According to r2SCAN+rVV10//rev-vdW-DF2, the surface reaction SiH3* → SiH2* + H* over IrSi(011), Si-terminated, axes b < a < c, with a preadsorbed Si density of 15.3 per nm² (1.57 nm² of surface per periodic cell) (remark: the same calculation in rev-vdW-DF2 missed its lab check on clean surfaces' barriers; the layer is metastable; the clean surface's value is doubtful) has a change in apparent activation energy relative to the clean surface, both measured from the gas phase of 1.01 eV.
According to RPBE//rev-vdW-DF2, the reaction MoCl5* → MoCl4* + Cl* on Mo(110) precovered with 5.3 CO per nm² (1.12 nm² cell) (remark: the clean surface's value is doubtful) has a change in apparent activation energy relative to the clean surface, both measured from the gas phase of 0.85 eV.
At the optB88-vdW//rev-vdW-DF2 level, H2O* → OH* + H* on ethylbenzene-precovered Ru(10-15) (1.8 molecules/nm²) (1.69 nm² cell, PhEt: ethylbenzene) (remark: the same calculation in rev-vdW-DF2 missed its lab check on clean surfaces' barriers; the clean surface's cell may differ in width) shows a change in apparent activation energy relative to the clean surface, both measured from the gas phase of 0.33 eV.
According to r2SCAN+rVV10//rev-vdW-DF2, N2H4* decomposition to NH2NH* and H* on the (111) face of iridium carrying 1.9 acetylacetonate groups per square nanometer (1.61 nm² cell, acac: acetylacetonate) (remark: the same calculation in rev-vdW-DF2 missed its lab check on clean surfaces' barriers; the clean surface's cell may differ in width) has a change in apparent activation energy relative to the clean surface, both measured from the gas phase of 0.10 eV.
At the optB88-vdW//rev-vdW-DF2 level, the elementary step *HCOOH → *CHOH + *O on Rh(111) in the presence of 1.9 adsorbed MeCp per nm² (1.57 nm² of surface per periodic cell) (remark: the same calculation in rev-vdW-DF2 missed its lab check on clean surfaces' barriers; the clean surface's cell may differ in width) shows a change in apparent activation energy relative to the clean surface, both measured from the gas phase of -0.04 eV.
According to rev-vdW-DF2, bond scission in WF6* giving WF5* + F* on Si-terminated tetragonal WSi2(112) after adsorption of an additional 14.5 Si atoms nm⁻² (1.24 nm² of surface per periodic cell) (remark: this method missed its lab check on clean surfaces' barriers; the search may have missed a lower arrangement of the layer; the saddle is mainly another motion than the bond's breaking; it binds differently on the clean surface; the clean surface's value is doubtful) has a change in apparent activation energy relative to the clean surface, both measured from the gas phase of 0.59 eV.